DFT results

r2SCAN+rVV10 predicts that Li2BaHfS4 in I-42m has a volume of 23.6 Å3/atom.

DFT-HSE06 gives Mg3ZnInSbTe4 in Cm a volume of 33.2 Å3/atom.

r2SCAN+U gives MoTeO6 in Pc a volume of 12.1 Å3/atom.

r2SCANh gives Ca2PdSe in R-3m a volume of 25.7 Å3/atom.